HSE run on W4Ni9 (R-3m, rhombohedral), (10-11) surface, 3.9 Å thick film (remark: doubtful: it includes the strain energy of another functional's geometry) finished: surface energy γ = 2.56 J/m²
HSEsol run on Ag3CuAl2 (P4mm, tetragonal), (110) surface, 8.6 Å thick film (remark: doubtful: it includes the strain energy of another functional's geometry) finished: surface energy γ = 1.13 J/m²